We ran r²SCAN on Zr2ZnN in Cmcm and found that its elongation of the equilibrium crystal shape is 1.05, its equilibrium morphology flatness is 1.08, its largest {hkl} Wulff area fraction is 33 %, its weighted surface energy of the Wulff shape is 1.766 J m-2, its E_form (5 nm NP) is -0.926 eV per atom and its Wulff shape sphericity Ψ is 0.92.
When Sr10Bi4O3 in I4/mmm is calculated with r²SCAN+rVV10, the elongation of the equilibrium crystal shape is 1, the equilibrium morphology flatness is 1.63, the largest {hkl} Wulff area fraction is 44 %, the weighted surface energy of the Wulff shape is 0.39 J m-2, the E_form (5 nm NP) is -1.611 eV per atom and the Wulff shape sphericity Ψ is 0.84.